According to rev-vdW-DF2//r2SCAN+rVV10, the reaction O-Zr(NMe2)3* + H → O-Zr(NMe2)2* + HNMe2 (ligand's removal by a hydrogen atom; following O-H* + Zr(NMe2)4 → O-Zr(NMe2)3* + HNMe2; the grafted Zr is bonded to one O and one OH of the surface) on hydroxylated α-cristobalite SiO₂(101) with 4.9 single silanols per nm² (1.63 nm² surface cell) (remark: not checked against measurements; a lower path may exist; an electron probably moves on adsorption; the surface has already gained unpaired spins) has an E_a (relative to the adsorbed state) of 0.23 eV.
According to r2SCAN+rVV10, the etch step (*Ge)3GeCl + H2O(g) + H2O(g) → (*Ge)3Ge(OH) + HCl(g) + H2O(g) (H2O replacing Cl, with a second H2O as the proton's relay) on Ge(111) surface with each topmost Ge atom bonded to one Cl atom (1.25 nm² surface cell) (remark: this method missed its lab check on barriers; a lower path may exist) has a forward barrier from the adsorbed state of 0.77 eV, a transition-state energy relative to the separated reactants of 0.27 eV, a ΔE‡_rev (adsorbed products → TS) of 0.45 eV and an overall E_a (max. rise from any state to a later one, incl. desorption) of 1.02 eV.
At the RPBE//r2SCAN+rVV10 level, the ligand transfer F* + SiHCl(CH3)2 → Cl* + SiHF(CH3)2, which hands Cl to a top Al atom (originally bonded to 3 O and 3 F) on fluorine-passivated α-Al₂O₃(0001) with 15.3 fluorine atoms per nm² (1.37 nm² surface cell) (remark: r2SCAN+rVV10 missed its lab check on barriers; a surface atom is also pulled from its site) shows an activation energy E_a, referenced to the adsorbed state of 3.27 eV, a transition-state energy relative to the separated reactants of 3.43 eV, a barrier for the reverse step, starting from the adsorbed products of 1.91 eV and an overall activation barrier including product desorption (maximum energy increase from any state to a subsequent one) of 3.43 eV.
At the RPBE//r2SCAN+rVV10 level, the etch step (*Si)2(*SiH)CF + HF(g) → (*Si)2CHF + *SiHF (HF breaking the C-Si dimer bond; C in place of the reacting Si atom) on Si(100)-(2×1), with one H on each dimer atom (1.18 nm² cell) (remark: r2SCAN+rVV10 missed its lab check on barriers) shows a forward barrier from the adsorbed state of 1.64 eV, a transition-state energy relative to the separated reactants of 1.59 eV and a reverse barrier height of 3.28 eV.
According to ωB97M-V//r2SCAN+rVV10, the reaction GeH4 → GeH3* + H* (with the H going to the surface's N, opening one of the surface's Si-N bonds) on non-crystalline Si₃N₄ with 4.3 surface NH₂ and 4.3 surface NH per square nanometer (1.16 nm² supercell) (remark: r2SCAN+rVV10 missed its lab check on barriers; its edge-sharing tetrahedra may be unusually reactive; one patch of a glass that a learned potential made; the slab has a lower form) has an activation energy E_a referenced to the adsorbed state of 1.25 eV and a transition-state energy relative to the separated reactants of 0.86 eV.
According to HSE06-D3(BJ)//r2SCAN+rVV10, the reaction O-H* + Ru(EtCp)(dmpd) → O-Ru(dmpd)* + EtCpH (Ru(EtCp)(dmpd) = (2,4-dimethylpentadienyl)(ethylcyclopentadienyl)ruthenium) on Cu₂O(100) model of the Cu native oxide, with 5.6 bridging OH sites per nm² (1.43 nm² supercell) (remark: r2SCAN+rVV10 missed its lab check on barriers; a higher saddle may lie on the way; crowded by its periodic images) has an activation energy E_a referenced to the adsorbed state of 2.13 eV.
At the rev-vdW-DF2//r2SCAN+rVV10 level, the reaction SiMe3(OMe) → SiMe3* + OMe* (SiMe3(OMe) = methoxytrimethylsilane) on bare Cu(111) (0.88 nm² cell) (remark: r2SCAN+rVV10 missed its lab check on barriers) shows an activation energy E_a referenced to the adsorbed state of 1.42 eV and a transition-state energy relative to the separated reactants of 0.96 eV.
At the RPBE//r2SCAN+rVV10 level, the reaction Ge2H6(g) → GeH3* + GeH3* (dissociative adsorption; GeH3 goes to the Si atom and GeH3 to the C atom) at the two atoms of one dimer (bare Si and bare C) on otherwise H-covered Si(001) with a (2×1) reconstruction (2.36 nm² surface cell) (remark: r2SCAN+rVV10 missed its lab check on barriers) shows an E_a (relative to the adsorbed state) of 0.74 eV, a transition-state energy relative to the separated reactants of 0.94 eV and an overall barrier height, largest energy difference between any state and a later, higher one of 0.94 eV.